Calculated properties

According to DFT-PBE, cubic NbV (space group Pm-3m) (remark: doubtful: it includes the strain energy of another functional's geometry) has an energy of mixing from V and Nb in the Im-3m structure of 53.45 meV/atom.